Calculated properties

| Compound | Space group | Case | Theory | Remark | Total magnetic moment per atom [μB/atom] |
|---|---|---|---|---|---|
| Co$_{3}$NiO$_{8}$ (cobalt nickel oxide) | R$\bar{3}$m | - | DFT-LDA | - | 0.18 |
| Cr-Al compound Cr$_{2}$Al | P$\bar{3}$m1 | (10$\bar{1}$0) slab, 10.5 Å film | DFT (r2SCAN) | doubtful | 0.67 |
| L12 uranium trialuminide | - | - | DFT (PBEsol) | not the ground state | 0.56 |
| Nb-V-Cr-Co compound NbVCrCo | I4/mmm | - | DFT (PBEsol) | - | 0.21 |
| PdNiF2 | R-3m | (11-20) surface, 4.3 Å film | DFT (PBEsol) | doubtful | 0.49 |
| MnFe2Ni | R-3m | - | AM05 | doubtful | 0.57 |
| PuOs$_{2}$Si$_{2}$ (plutonium osmium silicide) | I4/mmm | (100) slab, 8.2 Å film | DFT-LDA | - | 1.00 |
| Sr$_{2}$FeTaO$_{6}$ (strontium iron tantalum oxide) | - | slab model of the (010) surface, about 11 Å thick, with Se for the outermost O | DFT (r2SCAN) | - | 0.49 |
| Fe-Ir compound FeIr$_{2}$ | C2/m | (001) slab, 12.1 Å film | hybrid DFT (HSE06) | not the ground state | 1.31 |
| Mn$_{3}$Co$_{2}$Te$_{6}$ (manganese cobalt telluride) | R$\bar{3}$ | - | DFT (PBEsol) | - | 0.81 |
| Hf-Ta-Mn compound Hf$_{3}$TaMn$_{4}$ | P4/mmm | (110) slab, 4.4 Å film | DFT (PBEsol) | - | 0.80 |
| V-Fe-Pt-Pd compound VFePtPd | I$\bar{4}$m2 | (100) slab, 7.5 Å film | vdW-DF2 | doubtful | 0.82 |